Computed values

crystal  system  theory  remark  result
perovskite (SrZrO₃)_8 containing 4 substitutional Ca at Sr positions  single SQS realization in space group Pm, no external stress, a ≤ b ≤ c in the pseudocubic frame  PBEsol  not checked against measurements; the perovskite cell's tilts and polarity may come from its cation order  mean bond angle at the anions that join octahedra 149.6 degrees; largest deviation of a cell angle from 90° 1.2 degrees
Sr₂SnO₄ member of the Ruddlesden-Popper homologous series  fully relaxed, space group P42/ncm, axes of the ideal Ruddlesden-Popper cell with a ≤ b  LDA  not checked against measurements  mean bond angle at the anions that join octahedra 169.8 degrees
perovskite modification of GdScO₃  Pnma, cell relaxed at zero pressure, pseudocubic frame with a ≤ b ≤ c  PBEsol  not checked against measurements  mean bond angle at the anions that join octahedra 141.0 degrees; largest deviation of a cell angle from 90° 2.9 degrees
perovskite modification of PbSnO₃  sp. gr. R3c, zero applied stress, pseudo-cubic basis with c ≥ b ≥ a  PBEsol  not checked against measurements  mean bond angle at the anions that join octahedra 159.6 degrees; largest deviation of a cell angle from 90° 0.2 degrees
perovskite LaInO3  stress-free, space group Pnma, pseudocubic axes a ≤ b ≤ c  PBEsol  not checked against measurements  mean bond angle at the anions that join octahedra 142.8 degrees; largest deviation of a cell angle from 90° 2.4 degrees
perovskite CaTiO₃ with 2 Y substituting for Ca and 1 Ca vacancy per 8 formula units  unstressed, most stable arrangement identified, Pm space group, pseudo-cubic notation with a ≤ b ≤ c  PBEsol  not checked against measurements; the perovskite cell's tilts and polarity may come from its cation order  mean bond angle at the anions that join octahedra 151.9 degrees; largest deviation of a cell angle from 90° 1.4 degrees
Ca₃Zr₂O₇ member of the Ruddlesden-Popper homologous series  fully relaxed, space group Cmc2_1, axes of the ideal Ruddlesden-Popper cell with a ≤ b  PBEsol  not checked against measurements  mean bond angle at the anions that join octahedra 145.6 degrees; largest deviation of a cell angle from 90° 1.7 degrees
perovskite modification of CdSnO₃  Pnma, cell relaxed at zero pressure, pseudocubic frame with a ≤ b ≤ c  LDA  not checked against measurements  mean bond angle at the anions that join octahedra 141.9 degrees; largest deviation of a cell angle from 90° 1.3 degrees
perovskite modification of SmScO₃  Pnma, cell relaxed at zero pressure, pseudocubic frame with a ≤ b ≤ c  r2SCAN+rVV10  not checked against measurements  mean bond angle at the anions that join octahedra 143.4 degrees; largest deviation of a cell angle from 90° 2.6 degrees
perovskite (SrTiO₃)_8 containing 4 substitutional Ca at Sr positions  single SQS, (110) film under 0% biaxial strain, space group Pm, pseudocubic axes a ≤ b  LDA  not checked against measurements; the perovskite cell's tilts and polarity may come from its cation order; for one orientation of the dopants  mean bond angle at the anions that join octahedra 159.8 degrees; largest deviation of a cell angle from 90° 0.1 degrees
perovskite SrSnO3  stress-free, space group Pnma, pseudocubic axes a ≤ b ≤ c  r2SCAN+rVV10  not checked against measurements  mean bond angle at the anions that join octahedra 157.9 degrees
Sr₅Ti₄O₁₃ member of the Ruddlesden-Popper homologous series  stress-free, space group Ccce, the ideal Ruddlesden-Popper cell's axes a ≤ b  r2SCAN+rVV10  not checked against measurements  mean bond angle at the anions that join octahedra 177.0 degrees